Within r2SCAN, tetragonal MnO2 (#102) (pressurized to 4 GPa) is found to have a me* of 1.27 m_0.